Calculated properties

compound & system & functional & remark & result \\
\hline
a-SiO2 with a surface OH coverage of 4.1 per nm² & reaction O-H* + HfCl4 → O-HfCl3* + HCl at a full inhibitor layer of acetic acid (bound by AcOH + OH* → C2H3O2* + H2O; 3.4 per nm²), 1.45 nm² cell & r2SCAN+rVV10 & not checked against measurements; one patch of a glass that a learned potential made; the slab has a lower form & ETS − E(separated reactants) -0.18 eV; energy barrier with respect to the adsorbed state 1.18 eV; ETS(inhibited) − ETS(uninhibited), each at its best site 0.55 eV; ΔE, separated reactants → separated products -0.24 eV \\
a-Si3N4 surface bearing 4.3 NH2 groups and 4.3 NH groups per nm² & reaction N-H* + HfCp(NMe2)3 → N-Hf(C5H5)(NMe2)2* + HNMe2 (HfCp(NMe2)3 = (cyclopentadienyl)tris(dimethylamido)hafnium) at a full inhibitor layer of acetic acid (bound by AcOH + NH2* → C2H3O2* + NH3; 4.3 per nm²), 1.16 nm² cell & ωB97M-V//r2SCAN+rVV10 & not checked against measurements; from a constrained structure, not a true saddle; its edge-sharing tetrahedra may be unusually reactive; one patch of a glass that a learned potential made; the slab has a lower form & ETS − E(separated reactants) 0.89 eV; energy barrier with respect to the adsorbed state 1.89 eV; ETS(inhibited) − ETS(uninhibited), each at its best site 1.44 eV \\
clean ruthenium (0001) surface & reaction Hf(NMe2)4 → Hf(NMe2)3* + NMe2* (Hf(NMe2)4 = tetrakis(dimethylamido)hafnium) at a full inhibitor layer of methoxytrimethylsilane (bound by SiMe3(OMe) → SiC4H11O* + ½ H2; 2.5 per nm²), 1.57 nm² cell & rev-vdW-DF2//r2SCAN+rVV10 & not checked against measurements; from a constrained structure, not a true saddle; the inhibitors move aside, over an unknown barrier & ETS − E(separated reactants) 0.89 eV; energy barrier with respect to the adsorbed state 1.49 eV; ETS(inhibited) − ETS(uninhibited), each at its best site 3.45 eV \\
bare W(110) & reaction Hf(NMe2)4 → Hf(NMe2)3* + NMe2* (Hf(NMe2)4 = tetrakis(dimethylamido)hafnium) at a full inhibitor layer of iodoethane (bound by EtI → C2H4* + I* + ½ H2; 2.7 per nm²), 1.48 nm² cell & r2SCAN+rVV10 & not checked against measurements; from a constrained structure, not a true saddle; the inhibitors move aside, over an unknown barrier; the top may be a constrained point on the way into the layer & ETS − E(separated reactants) 0.00 eV; energy barrier with respect to the adsorbed state 0.82 eV; ETS(inhibited) − ETS(uninhibited), each at its best site 3.59 eV \\